unpassivated, adsorbate-free Si(001) surface, 2×1, reaction SnH4(g) → SnH3* + H* (dissociative adsorption) at neighbouring atoms of two dimers in one row (bare Si and bare Si), in-plane supercell area 2.36 nm² / transition-state theory on HSE06-D3(BJ)//r²SCAN+rVV10 (remark: r2SCAN+rVV10 missed its lab check on barriers; a barrierless path may exist; a state with two lone dangling bonds may have a lower, spin-polarized form) / log10 of the rate constant of crossing the barrier in s⁻¹ (from the adsorbed state, 400 °C): 11.1 / log10 of the rate constant of crossing the barrier in s⁻¹ (from the adsorbed state, 600 °C): 11.3 / log10 of the rate constant of crossing the barrier in s⁻¹ (from the adsorbed state, 800 °C): 11.4 / log10 of the rate constant of crossing the barrier in s⁻¹ (from the adsorbed state, 1000 °C): 11.5
α-cristobalite SiO$_2$(101) with single silanols (one OH per surface Si) at 4.9 per nm², reaction In-O-H* + Hf(NMe2)4 → In-O-Hf(NMe2)3* + HNMe2 (next cycle's ligand exchange; following O-H* + InMe3 → O-InMe2* + CH4 and then O-InMe2* + H2O → O-InMe(OH)* + CH4 and then O-InMe(OH)* + H2O → O-In(OH)2* + CH4; the grafted In is bonded to one O and one OH of the surface), in-plane supercell area 1.63 nm² / transition-state theory on HSE06-D3(BJ)//r²SCAN+rVV10 (remark: r2SCAN+rVV10 missed its lab check on barriers; a barrierless path may exist; a lower path may exist; the products lie above the transition state) / log10 of the rate constant of crossing the barrier in s⁻¹ (from the adsorbed state, 100 °C): 6.8 / log10 of the rate constant of crossing the barrier in s⁻¹ (from the adsorbed state, 200 °C): 8.0 / log10 of the rate constant of crossing the barrier in s⁻¹ (from the adsorbed state, 300 °C): 8.8 / log10 of the rate constant of crossing the barrier in s⁻¹ (from the adsorbed state, 400 °C): 9.3
Si(001)-(2×1):H, reaction Si3H8(g) + H* → SiH3* + Si2H6(g) (exchange with a surface group; the molecule's Si atom gives one of its own H atoms to the leaving group, and takes the surface's) at a surface Ge atom next to Ge, in-plane supercell area 2.36 nm² / transition-state theory on r²SCAN+rVV10 (remark: not checked against measurements) / log10 of the rate constant of crossing the barrier in s⁻¹ (from the adsorbed state, 800 °C): 4.4 / log10 of the rate constant of crossing the barrier in s⁻¹ (from the adsorbed state, 1000 °C): 5.8
β-Si$_3$N$_4$(0001) substrate with reactive-site densities of 6.0 NH$_2$/nm² and 6.0 NH/nm², reaction N-H* + N-SiH(NMe2)2* → (N)2SiH(NMe2)* + HNMe2 (later ligand exchange; following N-H* + SiH(NMe2)3 → N-SiH(NMe2)2* + HNMe2; the grafted Si is bonded to one NH of the surface), in-plane supercell area 1.50 nm² / transition-state theory on RPBE//r²SCAN+rVV10 (remark: r2SCAN+rVV10 missed its lab check on barriers; a lower path may exist; may be largely strain) / log10 of the rate constant of crossing the barrier in s⁻¹ (100 °C): -19.0 / log10 of the rate constant of crossing the barrier in s⁻¹ (200 °C): -12.4 / log10 of the rate constant of crossing the barrier in s⁻¹ (300 °C): -8.2 / log10 of the rate constant of crossing the barrier in s⁻¹ (400 °C): -5.2
InP(100)-(2×2), ending in P dimers with one H each, etch step *In + *PH + HF(g) + NH3(g) → *In-F + *PH-H + NH3(g) (HF splitting its H-F bond over In and PH, with NH3 as the proton's relay), 1.39 nm² slab cell / transition-state theory on RPBE//r²SCAN+rVV10 (remark: not checked against measurements) / log10 of the rate constant of crossing the barrier in s⁻¹ (from the adsorbed state, 25 °C): -0.7 / log10 of the rate constant of crossing the barrier in s⁻¹ (from the adsorbed state, 250 °C): 4.9 / log10 of the rate constant of crossing the barrier in s⁻¹ (from the adsorbed state, 600 °C): 7.9